Ti12Al4C9 (C2/m) was studied in r2SCAN, where its shear modulus equals 140 GPa and its tensile modulus equals 336 GPa. lithium rhodium oxide (LiRh3O6) (C2/m) was studied in SCAN, where its heat of formation equals -1.11 eV per atom. Within r2SCAN, BeLa2GeO6 (Fm-3m) is found to have a B_0 of 201 GPa. Within r²SCAN+rVV10, a (100)-oriented surface of Cs2GeCl4 (Pnma) is found to have a surface energy per unit area of 0.21 J m⁻².